| Crystal | Symmetry | System | Functional | Quadrupole coupling eQVzz/h of ¹⁷O [MHz] | Net spin on the atom (in its Voronoi cell) [electrons] |
|---|---|---|---|---|---|
| alpha-Al2O3 | R-3c, rhombohedral | F-Hf pair (F_{O}–Hf_{Al}), charge -1, spin 1/2, about C1 symmetry, nucleus: O with 3 Al at 1.82 to 1.99 Å and 1 Hf at 2.12 Å, 2.12 Å from the atom with the most spin | r2SCAN on HSE06 geometries | 2.69 | 0.056 |